| Crystal | Case | Theory | Remark | Shortest Sc-N distance from the solute [Å] | Shortest Sc-Cu distance from the solute [Å] | Bader charge of the Sc solute [e] | Voronoi volume of the Sc solute [Å³] |
|---|---|---|---|---|---|---|---|
| Sc segregant at the N-terminated Cu(111)/TiN(111) coincidence interface | most stable site, one solute atom per 0.66 nm², matched at 4:3 surface cells, rotated by 30°, TiN strained by -2.4% and -2.4% | DFT (r2SCAN) | an idealized interface, with no sites tried inside the TiN; the two sides sheared, so it depends on the coverage | 2.07 | 2.55 | 1.68 | 11.4 |